We ran HSE06 ΔSCF on r2SCAN geometries on a Ga atom (neighbours O at 1.82, 1.82, 1.87 and 1.89 Å; nearest metal Ga at 2.93 Å; 2.61 Å from the defect) at interstitial H (charge +1; as a hydroxyl; nearest metals Ga at 2.4 Å, Zn at 2.6 Å, Ga at 2.6 Å, Ga at 3.1 Å and Zn at 3.1 Å) in amorphous form of InGaZnO4 (remark: not checked against measurements; a learned potential made the glass; without the cell's charged background, about 0.2 eV higher per unit of positive charge) and found that its core-level Ga 2p binding-energy shift (relative to its element's mean in the defect-free film) is 0.51 eV.

We ran HSE06-D3(BJ)//r2SCAN+rVV10 on (cyclopentadienyl)tris(dimethylamido)hafnium adsorbed on a full inhibitor layer of 1,2,4-triazole (bound by triazole + NH2* → C2H2N3* + NH3; 3.4 per nm²), less one molecule per cell, on amorphous Si3N4 with 4.3 NH2 and 4.3 NH per nm² (1.16 nm² cell) (remark: not checked against measurements; one patch of a glass that a learned potential made; the slab has a lower form) and found that its molecular adsorption energy (negative if bound) is -1.24 eV.

When Fe on Si's site in alpha-quartz SiO2 [P3221] (net spin 5 μB at charge -1 and 4 μB at charge -2) is calculated with HSE06 hybrid DFT, the mass-weighted displacement ΔQ between the charge states (-1/-2) is 2.23 amu^½ Å and the largest displacement of an atom between the charge states (-1/-2) is 0.19 Å.

We ran r2SCAN+rVV10 on a wurtzite Al0.67Sc0.33N(0001) capacitor with short-circuited Rh(110) electrodes (8 cation planes thick, ordered alloy with zigzag chains of the rarer cation, fcc Rh strained to fit the film, abrupt single-domain model, at the interface that the polarization points away from) (remark: not checked against measurements; the electrode is strained by up to 5.0%) and found that its distance from the film's outermost cations to the electrode's first plane is 2.38 Å, its buckling of the electrode's first plane is 0.12 Å, its Bader charge of the nearer half of the electrode is 1.08 e/nm², its mean Bader charge of the film's outermost N is -1.89 e and its greatest height of the film's N beyond its outermost cations is 0.63 Å.

When F interstitial in amorphous In-Zn-O (In:Zn = 5:1) (mean over 3 sites with 2 In around the defect's anion, Fermi level at the conduction band minimum, against ½F2) is calculated with HSE06 hybrid DFT (remark: a learned potential made the glass; not checked against measurements), the formation energy (charge -1) is -2.88 eV.

We ran PBEsol ΔSCF on r2SCAN+rVV10 geometries on a Si atom (in C3H9Si; bonded to 3 C, and to O of the surface) of the adsorbed product of the step SiMe3(NMe2) → SiMe3* + NMe2* on clean monoclinic HfO2(-111) slab (0.76 nm⁻² coverage) (remark: its lab check passed, but had no case like this; the product may have lower forms) and found that its core-level Si 2p3/2 binding energy (from the vacuum level of the adsorbate-free surface, calibrated to one measured line) is 106.01 eV.

We ran DFT-LDA on Si-substituted Pbca Hf0.5Zr0.5O2 (antipolar orthorhombic), Si/(all cations) = 6.25% (film constrained in plane to the (001) net of the polar phase, biaxially strained by +1%, own lowest-energy orientation, alloy modeled by one Hf15Zr15Si2O64 SQS) (remark: not checked against measurements) and found that its energy relative to the monoclinic film is 69.7 meV per formula unit.

We ran r2SCAN+rVV10 on Al substituting for Hf paired with an O vacancy at the 180° domain wall on (010) in polar orthorhombic (Pca2₁) Hf0.5Zr0.5O2 (with the tetragonal pattern reversed and the polar layers in register, which is locally Pbca, cations ordered in planes that alternate along c, charge +1, defect at (0, 0, 0) and (0.25, -0.25, 0.25) of the non-polar parent's cell, 3-fold O site, one defect per 53 Å² of wall) and found that its shortest bond of Al (at its best place at the wall) is 1.83 Å, its Bader charge of Al (at its best place at the wall) is 2.59 e, its shortest bond of Al (in its preferred domain) is 1.82 Å and its Bader charge of Al (in its preferred domain) is 2.59 e.

We ran scalar-relativistic r2SCAN on a neutral Xe atom interacting with a neutral Hf atom in vacuum (lowest electronic state found, unrestricted calculation) and found that its expectation value of S² (1.5 Å apart) is 1.01, its expectation value of S² (1.6 Å apart) is 1.01, its expectation value of S² (1.8 Å apart) is 2.32, its expectation value of S² (2 Å apart) is 2.27, its expectation value of S² (2.2 Å apart) is 2.26 and its expectation value of S² (2.4 Å apart) is 2.25.

We ran r2SCAN+rVV10 on B3-type Ga0.75Sc0.25N with In at 8.33% cation-site occupancy (σ = 0, single SQS configuration, Ga32Sc12In4N48) and found that its effective coordination number of Ga is 4.0, its mean bond length of Ga is 1.962 Å, its effective coordination number of Sc is 4.0, its mean bond length of Sc is 2.072 Å, its effective coordination number of In is 4.0 and its mean bond length of In is 2.130 Å.

We ran HSE06 hybrid DFT on substitutional N at the O site in a-InGaZnO with In:Ga:Zn = 1:1:4 (avg. over sites) (remark: a learned potential made the glass; not checked against measurements, and a related check on crystals missed; a single hole may be bound too weakly) and found that its transition level below conduction band (+1/0) is 0.92 eV, its transition level below conduction band (0/-1) is 0.69 eV, its transition level above valence band (+1/0) is 1.45 eV and its transition level above valence band (0/-1) is 1.67 eV.

We ran rev-vdW-DF2//r2SCAN+rVV10 on the reaction SiH3Cl(g) → SiH2Cl* + H* (dissociative adsorption; SiH2Cl goes to the Ge atom and H to the Si atom) at the two atoms of one dimer (bare Si and bare Ge) on clean Si(001)-2×1 (2.36 nm² cell) (remark: not checked against measurements) and found that its adsorption energy before reaction (negative if bound) is -0.42 eV and its reaction energy (from the separated reactants to the product) is -1.76 eV.

When an O vacancy holding one H in amorphous In-Ga-Zn oxide (In:Ga:Zn = 2:1:1) (charge +1, with H bonded to Zn at 1.93 Å, In at 2.12 Å, In at 2.19 Å, and 2.81 Å from the nearest O) is calculated with r2SCAN meta-GGA (remark: a learned potential made the glass; this method's wavenumbers just missed their lab check), the highest harmonic wavenumber of H is 945 cm-1 and the Bader charge of H is -0.52 e.

We ran r2SCAN meta-GGA on LuAgPb [#189] (at the r2SCAN equilibrium geometry) and found that its product ρλ of resistivity and mean free path (constant mean free path, along a) is 126 ×10⁻¹⁶ Ω m², its product ρλ of resistivity and mean free path (constant mean free path, along c) is 53.7 ×10⁻¹⁶ Ω m² and its product ρλ of resistivity and mean free path (constant mean free path, from the conductivity's mean over directions) is 87.0 ×10⁻¹⁶ Ω m².

When a free-standing [110] nanowire (d = 0.78 nm) of Ag [#225] (8 atoms/cell, 300 K, I ∥ wire axis, site-projected within atomic spheres) is calculated with r2SCAN meta-GGA, the share of the ballistic conductance (on the undercoordinated atoms) is 87.0 %.

When the reaction GeH4(g) → GeH3* + H* (dissociative adsorption) at the two atoms of one dimer (bare Si and bare Si) on clean (2×1)-reconstructed Si0.25Ge0.75(001) (cell cross-section 2.51 nm² parallel to the surface) is calculated with rev-vdW-DF2//r2SCAN+rVV10 (remark: not checked against measurements; one random arrangement of the alloy), the adsorption energy before reaction (negative if bound) is -0.31 eV and the reaction energy (from the separated reactants to the product) is -2.05 eV.

We ran ωB97X-D3(BJ) on the transition state of the gas-phase ligand exchange Ni(CH2CHCH2)Cp + SiH2Cl2 → NiHCp + SiHCl2CH2CHCH2 (triplet pathway) and found that its magnitude of the imaginary frequency is 34 cm-1, its Ni-Si distance (additional bond between the two reactants) is 2.48 Å, its Ni-Si Mayer bond order (additional bond between the two reactants) is 0.36, its total Hirshfeld charge on the first reactant's atoms is 0.27 e and its net spin population on the first reactant's atoms is 1.88.

When the loss of one H atom from adsorbed AlH3Br to the W(110) surface, leaving AlH2Br* and H* is calculated with harmonic transition-state theory on RPBE//rev-vdW-DF2, the log10 of the forward rate constant in s⁻¹ (200 °C) is 12.9, the log10 of the forward rate constant in s⁻¹ (300 °C) is 12.9, the log10 of the forward rate constant in s⁻¹ (400 °C) is 12.9 and the log10 of the backward rate constant in s⁻¹ (300 °C, per site at unit coverages) is 10.4.

We ran PBE0-D3(BJ) on the gas-phase reaction InMe2(OH) → InMe2 + OH (remark: not checked against measurements) and found that its bond dissociation enthalpy at 298 K is 376.0 kJ/mol and its reaction entropy at 298 K and 1 bar is 150 J/(mol K).

When a La atom occupying a B lattice site in c-BP (1 x 10^20 uncharged defects per cm³, lanthanum relaxed away from the ideal site) is calculated with PBEsol (partly with r2SCAN force constants) + T-matrix and Boltzmann transport (remark: the same calculation in r2SCAN missed its lab check; from a small supercell, whose images affect the defect strongly; the force constants are rough), the mean phonon-defect scattering rate (1.5 THz) is 640 ns⁻¹, the mean phonon-defect scattering rate (2 THz) is 88 ns⁻¹, the mean phonon-defect scattering rate (3 THz) is 270 ns⁻¹, the mean phonon-defect scattering rate (4 THz) is 48 ns⁻¹, the mean phonon-defect scattering rate (6 THz) is 130 ns⁻¹ and the mean phonon-defect scattering rate (8 THz) is 150 ns⁻¹.

We ran r2SCAN+rVV10 on the reaction Si-O + HF → Si-F + H-O of one molecule with one Si-O bond in amorphous Hf2Si2O5N2 network (at one 1.6 Å bond picked for a low transition state, with the attacked Si bonded to 3 O and 1 N, and the leaving O to 1 Si and 1 Hf at an angle of 137° to the bond) (remark: a learned potential made the glass; other bonds change too; the highest of 2 saddles; the attacked bond doesn't fully break) and found that its zero-point correction to the transition-state energy (relative to the free gas and the empty glass) is 0.08 eV.

We ran scalar-relativistic Hartree-Fock on a neutral H atom interacting with a neutral Li atom in vacuum (lowest electronic state found, unrestricted calculation) (remark: unlike r2SCAN's) and found that its net number of unpaired spins (0.4 Å apart) is 2.

We ran r2SCAN meta-GGA on the non-polar Pbcn phase of Hf0.5Zr0.5O2 with 3.12% of the cations replaced by La and 3.12% by Ta (σ = 0, single SQS configuration, Hf15Zr15LaTaO64) (remark: not checked against measurements) and found that its shortest edge of the pseudocubic cell is 4.967 Å, its middle edge of the pseudocubic cell is 5.236 Å and its longest edge of the pseudocubic cell is 5.733 Å.

When ion-pair production in the gas phase (e + NiH2 → NiH⁺ + H⁻ + e) is calculated with PBE0-D3(BJ)//ωB97X-D3(BJ) (remark: not checked against measurements; a ground state's spin is unsure), the thermochemical threshold energy at 0 K is 9.87 eV.